amorphous InGaZnO4, O atom (bonded to 2 In, 1 Ga and 1 Zn; 2.97 Å from the defect) at an O vacancy holding one H (charge -1; as H on metal; the missing O was bonded to 3 In; nearest metals In at 1.9 Å, In at 2.0 Å, In at 2.2 Å, Zn at 3.0 Å and In at 3.1 Å) | r2SCAN (remark: such values missed their lab check; a learned potential made the glass; it may ionize in a larger cell; metals trap two of the electrons, and in HSE06 such forms are almost never as stable as charge +1) | NQCC C_Q for ¹⁷O 2.86 MHz | EFG tensor asymmetry 0.54